First-principles data

Task: estimate the DFT-PBEsol result for Fe$_4$Ge$_3$SiY$_2$ (Amm2, orthorhombic).
Answer: crystal density 7.064 g/cm^3, mean NN distance 2.418 angstrom, a 5.578 angstrom, lattice constant b 5.576 angstrom, average nearest-neighbor distance around Ge (CN = 5) 2.361 angstrom and average nearest-neighbor distance around Si (CN = 5) 2.296 angstrom

Q: What does AM05 give for Hf$_3$InIr$_6$Mg$_2$ (Immm, orthorhombic)?
A: The theoretical bandgap energy is 0.00 eV.

Q: What does PBEsol+DMFT give for Co$_2$Pb$_2$Sr (I4/mmm, tetragonal)?
A: The maximum long-time d-shell magnetic moment in the paramagnetic phase is 0.407 μB, the largest equal-time local magnetic moment of any d shell is 1.483 μB and the quasiparticle mass renormalisation is 1.662.

Q: What does DFT-r2SCAN give for CdPb$_4$STe$_4$ (R$\bar{3}$m, rhombohedral)?
A: The effective mass of electrons is 0.19 m_e.

Q: What does DFT-PBEsol give for LiNbO2 (P63/mmc) (-3% uniaxial strain along [11-20])?
A: The theoretical minimum direct energy gap is 1.486 eV.

Task: estimate the ωB97X result for SeO$_2$ (selenium(IV) oxide) (Ima2, orthorhombic).
Answer: theoretical minimum direct energy gap 9.159 eV

Q: What does r²SCAN+SOC give for Al$_7$Cu (P4/mmm, tetragonal) (remark: doubtful)?
A: The density of states within about 0.2 eV of the Fermi energy is 0.336 states/eV per atom.

Q: What does mBEEF give for CaAl2Si2-type BaCd2As2 (P-3m1) (at 0.5 GPa)?
A: The mean atomic volume is 27.6 Å^3/atom.

Q: What does DFT (LDA) give for GaBP2 (P-4m2) (remark: doubtful: the gap is so narrow that the bands may be inverted)?
A: The effective mass of electrons is 0.24 m_e.

Q: What does GAM give for AlBa$_2$BrO$_3$ (P4/nmm, tetragonal) (remark: doubtful: it includes the strain energy of another functional's geometry)?
A: The formation energy per atom is -2.24 eV per atom.

Q: What does Stillinger-Weber (force field) give for hexagonal zinc(II) selenide (+3.6% shear strain between [11-20] and [1-100])?
A: The strain-induced change in total energy is 2.550 meV atom⁻¹ and the shear stress τ is 1.011 GPa.

Q: What does DFT-r2SCAN give for AlCuO$_8$W$_2$ (C2/c, monoclinic)?
A: The formation energy per atom is -2.28 eV per atom.

Task: estimate the BEEF-vdW result for Al3BP3N (Pmm2).
Answer: m$_h$* (harmonic average over directions) 0.568 m_e

Q: What does PBEsol+D3 give for BiNa$_3$S$_4$ (I$\bar{4}$2m, tetragonal) (on the lattice of Ag3BiS4)?
A: The theoretical minimum direct energy gap is 1.453 eV.

Q: What does mBEEF give for As$_2$GeO$_8$Sr (C2/m, monoclinic)?
A: The mean atomic volume is 13.4 Å^3/atom.

Q: What does HSE06+D3 give for CS2 (Cmce) (at 6 GPa)?
A: The theoretical minimum direct energy gap is 2.950 eV.

Task: estimate the DFT-r2SCAN result for AgSc$_2$Zn (Cmcm, orthorhombic).
Answer: electron-phonon coupling strength λ 0.454 and electron MFP at room temperature 4.181 nm

Task: estimate the DFT-HSE06 result for SiO2 (R32) (at 20 GPa).
Answer: volume change -25.15 %

Task: estimate the PET-MAD-S 1.6 (machine-learned potential) result for Ca$_2$RuZn$_3$ (R$\bar{3}$m, rhombohedral) (remark: without LO-TO splitting).
Answer: highest optical phonon frequency at Γ 223 cm⁻¹

Task: estimate the DFT-PBEsol result for MgCdO2 (Pmmn).
Answer: modulus of rigidity (Hill average) 71.74 GPa, Young's modulus E in the Hill approximation 185.7 GPa, E − E(R$\bar{3}$m) 11.43 meV atom⁻¹, Hill-averaged Poisson ratio 0.294 and longitudinal acoustic velocity (polycrystalline average) 6.297 km s⁻¹

Task: estimate the RPA@r²SCAN result for KNbS$_2$ (P$\bar{6}$m2, hexagonal).
Answer: formation energy per atom -1.43 eV per atom

Task: estimate the DFT (LDA) result for MnRhTe (F$\bar{4}$3m, cubic).
Answer: formation energy per atom -0.02 eV per atom

Q: What does PBEsol+SOC give for GaMnRh$_2$ (Fm$\bar{3}$m, cubic)?
A: The magnetic moment per atom is 1.02 Bohr magnetons per atom.

Task: estimate the MS-PBEl result for Co$_4$MoTa (F$\bar{4}$3m, cubic) (remark: doubtful: a missing or small moment may come from starting with too little spin, or none).
Answer: mean atomic volume 12.0 Å^3/atom

Q: What does DFT-HSE06 give for AgKPo (P4/nmm, tetragonal)?
A: The formation energy per atom is -0.63 eV per atom.

Task: estimate the AM05 result for InAl3As2Sb2 (R3m).
Answer: elastic constant C$_{13}$ 29.85 GPa, elastic constant C$_{33}$ 109.9 GPa, elastic constant C$_{44}$ 26.74 GPa, Hill-averaged Poisson ratio 0.269, Vickers hardness (empirical model) 4.605 GPa and longitudinal acoustic velocity (polycrystalline average) 4.657 km s⁻¹

Q: What does DFT-PBEsol give for BrMgSbSe$_2$ (C2/m, monoclinic) (remark: without LO-TO splitting)?
A: The highest optical phonon frequency at Γ is 288 cm⁻¹.

Task: estimate the SevenNet-0 (machine-learned potential) result for Mg$_5$Se$_2$Te$_3$ (I$\bar{4}$m2, tetragonal) (-1.6% uniaxial strain along [001]).
Answer: strain-induced change in total energy 0.648 meV atom⁻¹ and σ (uniaxial, tension positive) -0.403 GPa

Task: estimate the DFT-HSE06 result for Ba2Te2SeS (P1, No. 1) ((001) plane strained biaxially by +2.4%).
Answer: a 5.315 angstrom, lattice constant b 5.799 angstrom, unit-cell parameter c 8.622 angstrom, crystal density 4.694 g/cm^3, mean NN distance 2.795 angstrom and smallest first-neighbour distance of barium 3.313 angstrom

Task: estimate the r²SCANh result for cubic cesium hafnium bromide (started as Fm-3m).
Answer: theoretical bandgap energy 4.36 eV

Q: What does MACE-MPA-0 (machine-learned potential) give for W6AlGe (Pm-3) (remark: without LO-TO splitting)?
A: The highest optical phonon frequency at Γ is 326 cm⁻¹.

Task: estimate the B3LYP result for AlN$_4$Sc$_3$ (Pm$\bar{3}$m, cubic) (-1.5% uniaxial strain along [001]).
Answer: theoretical bandgap energy 1.84 eV